DFT results

When a 2-atom Ti cluster on Si(111), with one H on each top Si atom (lowest form found, including any reaction with the surface) is calculated with PBEsol (remark: the same calculation in r2SCAN+rVV10 missed its lab check; it reacts with the surface, and a lower structure may well be missing), the E_b = [n E_adatom/slab − E_cluster/slab − (n − 1) E_slab]/n is 0.97 eV, the E_form per atom (vs. bulk metal) is 1.33 eV and the cohesive energy per atom of the adsorbed cluster, including its bonding to the surface, vs. free atoms (positive = bound) is 4.49 eV.

We ran RPBE on Sb_5 cluster on uncovered β-Mo₂N(001) (putative global minimum, unreacted with the surface) (remark: the same calculation in r2SCAN+rVV10 missed its lab check; a much lower form may have been missed; a cluster fell apart in this method) and found that its E_b = [n E_adatom/slab − E_cluster/slab − (n − 1) E_slab]/n is -0.72 eV, its cohesive energy per atom of the adsorbed cluster, including its bonding to the surface, vs. free atoms (positive = bound) is 3.10 eV and its fragmentation energy into adsorbed clusters of 3 and 2 atoms is -0.25 eV.

When a 4-atom rhodium nucleus on the clean GaN(101̄0) surface (putative global minimum, unreacted with the surface) is calculated with HSE06+D3(BJ)//r2SCAN+rVV10 (remark: the same calculation in r2SCAN+rVV10 missed its lab check; a larger cell may hold a lower, longer shape), the E_b = [n E_adatom/slab − E_cluster/slab − (n − 1) E_slab]/n is 0.66 eV, the cohesive energy per atom of the adsorbed cluster, including its bonding to the surface, vs. free atoms (positive = bound) is 3.50 eV and the fragmentation energy into adsorbed clusters of 2 and 2 atoms is 0.36 eV.

When a 4-atom In cluster on Cu(100) (lowest form found, unreacted with the surface) is calculated with r2SCAN+rVV10 (remark: this method missed its lab check), the E_b = [n E_adatom/slab − E_cluster/slab − (n − 1) E_slab]/n is 0.04 eV, the E_(N−1) + E_1 − E_N (adsorbed clusters and isolated adatom) is 0.10 eV, the cohesive energy per atom of the adsorbed cluster, including its bonding to the surface, vs. free atoms (positive = bound) is 3.17 eV and the fragmentation energy into adsorbed clusters of 2 and 2 atoms is 0.10 eV.

We ran rev-vdW-DF2 on the Cu_3 cluster on α-cristobalite SiO₂(101) (4.9 NH₂/nm²) (putative global minimum, unreacted with the surface) (remark: the same calculation in r2SCAN+rVV10 missed its lab check; may include a change of the surface itself; the surface is metastable, as it has a lower form) and found that its E_b = [n E_adatom/slab − E_cluster/slab − (n − 1) E_slab]/n is 1.08 eV, its E_(N−1) + E_1 − E_N (adsorbed clusters and isolated adatom) is 1.18 eV, its E_form per atom (vs. bulk metal) is 1.74 eV and its cohesive energy per atom of the adsorbed cluster, including its bonding to the surface, vs. free atoms (positive = bound) is 1.86 eV.

We ran r2SCAN+rVV10 on a 2-atom nickel nucleus on clean TiN(111) (Ti-terminated) (putative global minimum, unreacted with the surface) (remark: this method missed its lab check; the program warned about an electronic state; the slab's magnetism may be an artefact) and found that its E_b = [n E_adatom/slab − E_cluster/slab − (n − 1) E_slab]/n is 0.11 eV, its E_(N−1) + E_1 − E_N (adsorbed clusters and isolated adatom) is 0.22 eV, its E_form per atom (vs. bulk metal) is 0.24 eV and its cohesive energy per atom of the adsorbed cluster, including its bonding to the surface, vs. free atoms (positive = bound) is 4.61 eV.

When Mn_2 on bare Ge(100)-p(2×2) featuring buckled surface dimers, no passivation (minimum-energy geometry found, adsorbate–surface reaction allowed) is calculated with rev-vdW-DF2 (remark: the same calculation in r2SCAN+rVV10 missed its lab check; an atom lies within the surface; it reacts with the surface, and a lower structure may well be missing; its magnetic state differs between methods), the E_b = [n E_adatom/slab − E_cluster/slab − (n − 1) E_slab]/n is 0.16 eV.

We ran PBEsol on Ru_4 cluster on the clean m-ZrO₂(1̄11) surface (putative global minimum, unreacted with the surface) (remark: the same calculation in r2SCAN+rVV10 missed its lab check; rests on an intact structure that is metastable against reacting with the surface) and found that its E_b = [n E_adatom/slab − E_cluster/slab − (n − 1) E_slab]/n is 1.29 eV and its E_(N−1) + E_1 − E_N (adsorbed clusters and isolated adatom) is 2.06 eV.

When a 2-atom Co cluster on Mo(110) (lowest form found, unreacted with the surface) is calculated with RPBE (remark: the same calculation in r2SCAN+rVV10 missed its lab check; its magnetic state differs between methods), the E_b = [n E_adatom/slab − E_cluster/slab − (n − 1) E_slab]/n is 0.08 eV, the E_(N−1) + E_1 − E_N (adsorbed clusters and isolated adatom) is 0.16 eV, the E_form per atom (vs. bulk metal) is 0.32 eV and the cohesive energy per atom of the adsorbed cluster, including its bonding to the surface, vs. free atoms (positive = bound) is 4.03 eV.

When Rh6 cluster on Ti(0001) (putative global minimum, unreacted with the surface) is calculated with RPBE (remark: the same calculation in r2SCAN+rVV10 missed its lab check; a larger cell may hold a lower, longer shape; the slab's magnetism may be an artefact), the E_b = [n E_adatom/slab − E_cluster/slab − (n − 1) E_slab]/n is -0.04 eV, the E_(N−1) + E_1 − E_N (adsorbed clusters and isolated adatom) is 0.03 eV, the E_form per atom (vs. bulk metal) is -1.13 eV, the cohesive energy per atom of the adsorbed cluster, including its bonding to the surface, vs. free atoms (positive = bound) is 6.12 eV, the fragmentation energy into adsorbed clusters of 4 and 2 atoms is -0.06 eV and the fragmentation energy into adsorbed clusters of 3 and 3 atoms is 0.02 eV.

When Cu_4 on single-layer MoSe₂ (putative global minimum, unreacted with the surface) is calculated with r2SCAN+rVV10 (remark: this method missed its lab check), the E_b = [n E_adatom/slab − E_cluster/slab − (n − 1) E_slab]/n is 0.70 eV, the E_(N−1) + E_1 − E_N (adsorbed clusters and isolated adatom) is 1.15 eV, the E_form per atom (vs. bulk metal) is 1.82 eV, the cohesive energy per atom of the adsorbed cluster, including its bonding to the surface, vs. free atoms (positive = bound) is 2.32 eV and the fragmentation energy into adsorbed clusters of 2 and 2 atoms is 1.53 eV.

When Au_3 on clean α-Al₂O₃(0001) (putative global minimum, unreacted with the surface) is calculated with PBEsol (remark: the same calculation in r2SCAN+rVV10 missed its lab check; the flat form isn't level), the E_b = [n E_adatom/slab − E_cluster/slab − (n − 1) E_slab]/n is 1.27 eV, the E_(N−1) + E_1 − E_N (adsorbed clusters and isolated adatom) is 1.36 eV, the E_form per atom (vs. bulk metal) is 1.45 eV and the cohesive energy per atom of the adsorbed cluster, including its bonding to the surface, vs. free atoms (positive = bound) is 2.28 eV.

When Sn_n (n = 6) on O-precovered Ru(0001) (¼ ML O in hcp hollows, 2×2 periodicity) (putative global minimum, unreacted with the surface) is calculated with PBEsol (remark: the same calculation in r2SCAN+rVV10 missed its lab check; a larger cell may hold a lower, longer shape), the E_b = [n E_adatom/slab − E_cluster/slab − (n − 1) E_slab]/n is 0.02 eV, the E_(N−1) + E_1 − E_N (adsorbed clusters and isolated adatom) is -0.20 eV, the fragmentation energy into adsorbed clusters of 4 and 2 atoms is 0.09 eV and the fragmentation energy into adsorbed clusters of 3 and 3 atoms is -0.64 eV.

We ran PBEsol on Ru5 cluster on W(110) (putative global minimum, unreacted with the surface) (remark: the same calculation in r2SCAN+rVV10 missed its lab check) and found that its E_b = [n E_adatom/slab − E_cluster/slab − (n − 1) E_slab]/n is 0.09 eV, its E_(N−1) + E_1 − E_N (adsorbed clusters and isolated adatom) is 0.10 eV, its E_form per atom (vs. bulk metal) is 0.15 eV, its cohesive energy per atom of the adsorbed cluster, including its bonding to the surface, vs. free atoms (positive = bound) is 7.62 eV and its fragmentation energy into adsorbed clusters of 3 and 2 atoms is 0.35 eV.

We ran HSE06+D3(BJ)//r2SCAN+rVV10 on Pd_6 on single-layer MoS₂ (putative global minimum, unreacted with the surface) (remark: the same calculation in r2SCAN+rVV10 missed its lab check) and found that its E_b = [n E_adatom/slab − E_cluster/slab − (n − 1) E_slab]/n is 0.23 eV, its cohesive energy per atom of the adsorbed cluster, including its bonding to the surface, vs. free atoms (positive = bound) is 2.50 eV and its fragmentation energy into adsorbed clusters of 4 and 2 atoms is 0.53 eV.

We ran rev-vdW-DF2 on a 5-atom silver nucleus on the clean InP(110) surface (putative global minimum, unreacted with the surface) (remark: the same calculation in r2SCAN+rVV10 missed its lab check; may include a change of the surface itself; rests on an intact structure that is metastable against reacting with the surface; the flat form isn't level) and found that its E_b = [n E_adatom/slab − E_cluster/slab − (n − 1) E_slab]/n is 0.45 eV, its E_form per atom (vs. bulk metal) is 0.61 eV, its cohesive energy per atom of the adsorbed cluster, including its bonding to the surface, vs. free atoms (positive = bound) is 2.15 eV and its fragmentation energy into adsorbed clusters of 3 and 2 atoms is 0.11 eV.